First-principles data

| compound | symmetry | system | functional | remark | result |
|---|---|---|---|---|---|
| Te2O2SeS | Pm, #6 | +1% equibiaxial strain in (001) | rev-vdW-DF2 | doubtful: it relaxed to a cell whose proportions differ from the given one's by over 8% | computed smallest direct gap 1.249 eV |
| Na2BrI | P4/mmm, #123 | - | HSE06 | - | computed smallest direct gap 4.883 eV; energy relative to the Imma structure 5.76 meV/atom |